Simulation summary

We ran rev-vdW-DF2 on Fe adatom on free-standing monolayer black phosphorus (remark: the same atoms are lower as another defect; not checked against measurements) and found that its formation energy for charge state q = 0, with μ_Fe from body-centered cubic Fe is 1.82 eV.
When interstitial Cu inside the layer of free-standing monolayer InSe is calculated with HSE06 (remark: depends on the cell's size; the same atoms are lower as another defect; not checked against measurements), the ΔH<sub>f</sub>(q = 0) vs fcc Cu is 1.69 eV.
When O on N's site beside a vacancy of N in free-standing monolayer h-BN is calculated with r2SCAN+rVV10 (remark: depends on the cell's size; not checked against measurements), the formation energy when neutral (from O2 gas and N2 gas) is 6.50 eV.
When S on O's site in free-standing monolayer SnO is calculated with rev-vdW-DF2 (remark: not checked against measurements), the formation energy when neutral (from α-S and O2 gas) is 2.46 eV.
When O on S's site in free-standing monolayer GeS (puckered) is calculated with rev-vdW-DF2 (remark: a lower bound, as the guest's own compounds aren't counted; not checked against measurements), the neutral-state formation energy, Ge-rich, relative to O<sub>2</sub> gas for O is -1.97 eV and the neutral-state formation energy, S-rich, relative to O<sub>2</sub> gas for O is -1.51 eV.
When interstitial W inside the layer in free-standing monolayer WSe2 (2H) under 2% biaxial tension is calculated with HSE06 (remark: the same atoms are lower as another defect; not checked against measurements), the formation energy for charge state q = 0, with μ_W from body-centered cubic W is 4.29 eV, the energy of formation when neutral, tungsten-rich environment is 4.29 eV and the energy of formation when neutral, selenium-rich environment is 6.20 eV.
We ran r2SCAN+rVV10 on Te adatom on free-standing monolayer 2H-WS<sub>2</sub> (remark: not checked against measurements) and found that its charge-neutral formation energy relative to the elemental solid of Te is 1.62 eV.
When an adatom of H on the Se face on free-standing monolayer WSSe (Janus 2H) is calculated with r2SCAN+rVV10 (remark: the same atoms are lower as another defect; not checked against measurements), the neutral defect formation energy referenced to H<sub>2</sub> gas is 2.00 eV.
When Ti_ad on the S-terminated surface of free-standing monolayer MoSSe (Janus 2H) is calculated with r2SCAN+rVV10 (remark: not checked against measurements), the E<sub>form</sub> of the neutral defect relative to bulk hcp Ti is 1.68 eV.
When substitutional Ge on the Mo site in freestanding 2H-MoS<sub>2</sub> monolayer is calculated with HSE06 (remark: a lower bound, as the guest's own compounds aren't counted; not checked against measurements), the neutral-state formation energy, Mo-rich, relative to Ge in the cubic diamond structure (Fd-3m) is 5.69 eV and the neutral-state formation energy, S-rich, relative to Ge in the cubic diamond structure (Fd-3m) is 2.77 eV.
We ran r2SCAN+rVV10 on I on Se's site in free-standing monolayer 2H-MoSe2 (remark: a lower bound, as the guest's own compounds aren't counted; not checked against measurements) and found that its formation energy of the neutral defect (Mo-rich, I from solid I) is 0.99 eV and its formation energy of the neutral defect (Se-rich, I from solid I) is 2.01 eV.
When C substitutional at the S site of freestanding single-layer 1T-SnS<sub>2</sub> is calculated with rev-vdW-DF2 (remark: a lower bound, as the guest's own compounds aren't counted; not checked against measurements), the E<sub>form</sub> (neutral), Sn-rich, C from graphite is 4.02 eV and the E<sub>form</sub> (neutral), S-rich, C from graphite is 4.58 eV.
When In on Ga's site in free-standing monolayer GaS is calculated with HSE06 (remark: not checked against measurements), the ΔH<sub>f</sub> for q = 0 with solid In and solid Ga as reservoirs is 0.38 eV.
We ran r2SCAN+rVV10 on substitutional Fe on the Mo site in freestanding 2H-MoTe<sub>2</sub> monolayer (remark: a lower bound, as the guest's own compounds aren't counted; not checked against measurements) and found that its neutral defect formation energy (Mo-rich, Fe from bcc Fe) is 1.92 eV and its neutral defect formation energy (Te-rich, Fe from bcc Fe) is 1.26 eV.
When a V atom occupying the Zr lattice site in an unsupported 1T-ZrSe<sub>2</sub> monolayer is calculated with rev-vdW-DF2 (remark: depends on the cell's size; a lower bound, as the guest's own compounds aren't counted; not checked against measurements), the neutral defect formation energy (Zr-rich, V from bcc V) is 2.65 eV and the neutral defect formation energy (Se-rich, V from bcc V) is -1.25 eV.
We ran HSE06 on O on Te's site in free-standing monolayer GaTe (remark: not checked against measurements) and found that its ΔH<sub>f</sub>(q = 0) vs O<sub>2</sub> gas and solid Te is -1.09 eV.
When Nb on Hf's site beside a vacancy of S in free-standing monolayer 1T-HfS2 is calculated with rev-vdW-DF2 (remark: depends on the cell's size; a lower bound, as the guest's own compounds aren't counted; not checked against measurements), the neutral defect formation energy (Hf-rich, Nb from bcc Nb) is 2.80 eV and the neutral defect formation energy (S-rich, Nb from bcc Nb) is 0.44 eV.
We ran HSE06 on free-standing 1T-PtS<sub>2</sub> ML with O<sub>2</sub> in place of one S atom (remark: a hybrid suits the metal reservoir poorly; not checked against measurements) and found that its neutral formation energy from O<sub>2</sub> gas and α-S is -0.30 eV.
We ran r2SCAN+rVV10 on a vacancy of S beside a vacancy of S across the layer in free-standing monolayer 1T-ZrS2 (remark: depends on the cell's size; the same atoms are lower as another defect; not checked against measurements) and found that its formation energy of the neutral defect relative to α-S is 7.11 eV, its energy of formation when neutral, zirconium-rich environment is 1.91 eV and its energy of formation when neutral, sulfur-rich environment is 7.11 eV.
When S on Se's site in free-standing monolayer 1T-PtSe2 is calculated with rev-vdW-DF2 (remark: a lower bound, as the guest's own compounds aren't counted; not checked against measurements), the zero-charge defect formation energy, platinum-rich growth conditions, α phase of sulfur as reference is -0.48 eV and the zero-charge defect formation energy, selenium-rich growth conditions, α phase of sulfur as reference is -0.04 eV.
We ran r2SCAN+rVV10 on C on Se's site in free-standing monolayer 1T-SnSe2 (remark: depends on the cell's size; the same atoms are lower as another defect; not checked against measurements) and found that its formation energy when neutral (from graphite and solid Se) is 4.58 eV.